clean TiN(100) surface, C atom (bonded to H and 2 C, and to Ti of the surface; one of 2 alike) of intact adsorbed benzaldehyde, 0.86 nm⁻² coverage | RPBE ΔSCF on r²SCAN+rVV10 geometries (remark: its lab check passed, but had no case like this) | Fermi-referenced C 1s XPS binding energy calibrated to a single measured peak: 284.10 eV
amorphous 1:3:2 indium-gallium-zinc oxide, Ga atom (bonded to 5 O; 3.95 Å from the defect) at interstitial H (charge -1; as a hydroxyl; nearest metals Zn at 2.6 Å, Ga at 2.6 Å, Ga at 2.7 Å, In at 3.3 Å and In at 3.3 Å) | LAK on r²SCAN geometries (remark: such values missed their lab check; a learned potential made the glass; metals trap two of the electrons, and in HSE06 such forms are almost never as stable as charge +1) | ⁷¹Ga QCC (C_Q): 12.4 MHz
reaction TiI* + H* → Ti* + HI* on Al-terminated Al₃Ti(110) | harmonic transition-state theory on RPBE//rev-vdW-DF2 (remark: a lower minimum lies just before the saddle) | base-10 logarithm of the per-site forward rate constant in s⁻¹ at 200 °C and unit coverages: -9.0 | base-10 logarithm of the per-site forward rate constant in s⁻¹ at 300 °C and unit coverages: -5.1 | base-10 logarithm of the per-site forward rate constant in s⁻¹ at 400 °C and unit coverages: -2.3
zinc-blende Si₀.₅Ge₀.₅, Y at the Si position (Y(Si)), ordered alloy, lowest-energy configuration for each charge state | HSE06 (remark: not checked against measurements) | shift of the defect formation energy on -1.5% hydrostatic volume change, q = -1, Fermi level pinned at the valence band maximum: 100 meV | shift of the defect formation energy on +1.5% hydrostatic volume change, q = -1, Fermi level pinned at the valence band maximum: -104 meV | ΔEf at -2% biaxial strain in the (001) plane, lowest-energy defect orientation, q = -1, EF = E_VBM: 20 meV | ΔEf at +2% biaxial strain in the (001) plane, lowest-energy defect orientation, q = -1, EF = E_VBM: -403 meV | change in defect formation energy at -1% strain under uniaxial stress along [110] for charge state -1, most favorable orientation, Fermi level at the VBM: -56 meV | change in defect formation energy at +1% strain under uniaxial stress along [110] for charge state -1, most favorable orientation, Fermi level at the VBM: -110 meV